formula & space group & system & method & average distance between the defect B and its 4 neighbouring Ga atoms in a supercell of 64 lattice sites sampled at a single k-point [Å] & net spin magnetic moment [μB] \\
\hline
zinc-blende GaAs & F-43m & B on As's site, charge -2, Td symmetry & DFT (r2SCAN) & 2.088 & 0 \\